Calculations on γ-Zn3P2O8 (P21/c) (+2% uniaxial strain along [010]) with LDA yield a calculated band gap of 3.91 eV.